First-principles data

When substitutional P on the Sb site at the Ga-core 30° Shockley partial in cubic GaSb (F-43m, no. 216) (Burgers vector 1/6⟨112⟩, line along ⟨110⟩, glide plane (111), core structure: glide set, with its core atoms paired along the line, one defect per 17.3 Å of line) is calculated with r²SCAN, the distance from P to its nearest atom (at the core, charge 0) is 2.39 Å, the Löwdin charge of P (at the core, charge 0) is -0.04 e, the distance of its best site from the core's centre (charge 0) is 6.8 Å and the excess Voronoi volume of its best site in the clean core (charge 0) is -2.5 %.